Calculations on potassium fluoride (K35F39) (space group P2/m, No. 10) with r2SCAN+rVV10 yield a modulus of rigidity of 9 GPa and a Young's modulus (Y) of 24 GPa.
Calculations on intermetallic HfBe5 (space group P6/mmm, No. 191) with PBE yield a modulus of rigidity of 115.5 GPa and a Young's modulus (Y) of 268 GPa.
With r2SCAN+rVV10, we obtain for scandium tin fluoride (Sc2SnF8) (space group P4/nmm, No. 129) a modulus of rigidity of 15.2 GPa and a Young's modulus (Y) of 38.4 GPa.
With r²SCAN, we obtain for vanadium gallium nitride (V3GaN) (space group Cmcm, No. 63) (no spin) a modulus of rigidity of 85.9 GPa and a Young's modulus (Y) of 226 GPa.
Calculations on magnesium iridium germanide (Mg2Ir2Ge) (space group C2/c, No. 15) with r²SCAN yield a modulus of rigidity of 44 GPa and a Young's modulus (Y) of 118 GPa.
Calculations on strontium aluminum silicide (SrAlSi) (space group P-6m2, No. 187) with r²SCAN yield a modulus of rigidity of 43 GPa and a Young's modulus (Y) of 102 GPa.
With r²SCAN, we obtain for Sc2Hf5O13 (space group P1) a modulus of rigidity of 91 GPa.
Calculations on intermetallic RbTi3PbBi4 (space group P6/mmm, No. 191) with r²SCAN yield a modulus of rigidity of 10 GPa and a Young's modulus (Y) of 26 GPa.
Calculations on Lu3BC (space group Pm-3m, No. 221) with r²SCAN yield a modulus of rigidity of 85 GPa and a Young's modulus (Y) of 198 GPa.
Calculations on SrAs2O6 (space group P63/mcm, No. 193) with r²SCAN yield a modulus of rigidity of 63 GPa and a Young's modulus (Y) of 161 GPa.
With r2SCAN+rVV10, we obtain for chromium manganese phosphide (CrMnP8) (space group P1, No. 1) a modulus of rigidity of 110 GPa and a Young's modulus (Y) of 255 GPa.
Calculations on intermetallic Li6Ga2Pb (space group P-3m1, No. 164) (no spin) with r²SCAN yield a modulus of rigidity of 28 GPa and a Young's modulus (Y) of 66 GPa.
With PBE, we obtain for ytterbium beryllium nitride (YbBe2N2) (space group Fddd, No. 70) a modulus of rigidity of 88.7 GPa and a Young's modulus (Y) of 225 GPa.
With r²SCAN, we obtain for AlLiSiC2 (space group P3m1, No. 156) a modulus of rigidity of 83 GPa and a Young's modulus (Y) of 199 GPa.
Calculations on C14 YMg2 (space group P63/mmc) with PBE yield a modulus of rigidity of 23 GPa and a Young's modulus (Y) of 58 GPa.
With r²SCAN, we obtain for intermetallic TiNi2Cu (space group I4/mmm, No. 139) a modulus of rigidity of 87 GPa and a Young's modulus (Y) of 228 GPa.
With PBE, we obtain for lanthanum vanadium nitride (LaVN2) (space group P4/mmm, No. 123) a modulus of rigidity of 116 GPa and a Young's modulus (Y) of 281 GPa.
Calculations on Heusler LuPd2Pb (space group Fm-3m) with r²SCAN yield a modulus of rigidity of 28 GPa and a Young's modulus (Y) of 78 GPa.
Calculations on YNO4 (space group I41/amd, No. 141) with r²SCAN yield a modulus of rigidity of 48 GPa and a Young's modulus (Y) of 128 GPa.
With r²SCAN, we obtain for LiScS2 (space group C2) a modulus of rigidity of 46 GPa and a Young's modulus (Y) of 112 GPa.
Calculations on magnesium hexafluorosilicate (space group R-3, No. 148) with r2SCAN+rVV10 yield a modulus of rigidity of 12.5 GPa and a Young's modulus (Y) of 33.3 GPa.
Calculations on intermetallic LaMg2Hg (space group Fm-3m, No. 225) with r²SCAN yield a modulus of rigidity of 24 GPa and a Young's modulus (Y) of 61 GPa.
With r²SCAN, we obtain for cesium rubidium niobium oxide (CsRbNb2O6) (space group C2/m, No. 12) a modulus of rigidity of 18 GPa and a Young's modulus (Y) of 49 GPa.
Calculations on Y2NiPt (space group Amm2) with r²SCAN yield a modulus of rigidity of 26 GPa and a Young's modulus (Y) of 72 GPa.